Calculated properties

At the rev-vdW-DF2 level, Zn_Si in TiSi(210) (Si/Ti-terminated, site depth 5.0 Å) (unit-cell axes b < c < a) shows a vertical position of Zn above the clean surface's outermost atoms of -4.96 Å, an off-center displacement of Zn of 0.04 Å, a Zn–Si NN distance of 2.39 Å, a Zn–Ti NN distance of 2.58 Å, an atoms-in-molecules (AIM) charge of zinc of -0.86 e and a largest host-lattice atomic displacement u_max of 0.07 Å.